otherwise clean Si(001)-2×1 under −3.0% in-plane strain, reaction GeH3* → GeH2* + H* (decomposition of an adsorbed fragment; the group's H moves to a surface Si atom that is two bonds from its site, and its Ge atom bonds to a surface Si atom that is bonded to its site) at the two atoms of one dimer (Si-GeH3 and Si-H), 2.22 nm² surface cell by transition-state theory on RPBE//r2SCAN+rVV10 (remark: r2SCAN+rVV10 missed its lab check on barriers; a bare dimer is flat rather than buckled in some state; a state with two lone dangling bonds may have a lower, spin-polarized form) → log10 of the rate constant of crossing the barrier in s⁻¹ (400 °C) 6.6, log10 of the rate constant of crossing the barrier in s⁻¹ (600 °C) 8.1, log10 of the rate constant of crossing the barrier in s⁻¹ (800 °C) 8.9, log10 of the rate constant of crossing the barrier in s⁻¹ (1000 °C) 9.6